Si(100)-2×1 fully covered by F-Si-Si-F dimers, one impact of a neutral 50 eV Ar atom, impinging normally, impact parameters 1.28 Å (F, 1.5 Å above the top) and 1.26 Å (Si, at the top), slab 0 K, depth below the host's uppermost atom, negative if above | r2SCAN molecular dynamics (remark: one trajectory, not a mean) | kinetic energy of the target slab 0.8 fs into the simulation 0.00 eV | kinetic energy of the target slab 5 fs into the simulation 0.00 eV | kinetic energy of the target slab 9.2 fs into the simulation 0.02 eV | kinetic energy of the target slab 13.5 fs into the simulation 0.59 eV | kinetic energy of the target slab 18.1 fs into the simulation 4.64 eV | kinetic energy of the target slab 22.9 fs into the simulation 8.82 eV